Computed values

Within RPBE//r²SCAN+rVV10, the reaction Hf(NMe2)4 → Hf(NMe2)3* + NMe2* (dissociative adsorption) on clean molybdenum (110) surface (1.12 nm² surface cell) (remark: not checked against measurements) is found to have an E$_{ads}$ of the unreacted molecule (negative = bound) of -0.08 eV and a reaction energy with the separated reactants as the zero of energy, to the product of -0.17 eV.

Within transition-state theory on optB88-vdW//r²SCAN+rVV10, the reaction RuCp2 → C10H9Ru* + H* (by C-H scission, on the surface's metal atoms; RuCp2 = bis(cyclopentadienyl)ruthenium) on (0001) face of ruthenium with atomic oxygen adsorbed in one of every four hcp hollows (2×2 periodicity) (1.01 nm² periodic slab, gas held at 10 Pa) (remark: r2SCAN+rVV10 missed its lab check on sticking probabilities) is found to have an Arrhenius E$_{a}$ of the reaction from the adsorbed state at 250 °C of 0.30 eV, a decadic logarithm of the rate coefficient in s⁻¹ for reaction out of the adsorbed state at 250 °C of 10.1, a log10 of the reverse rate constant in s⁻¹ at 250 °C of 10.3 and a log10 γ (γ = reaction probability per collision) at 250 °C of 0.0.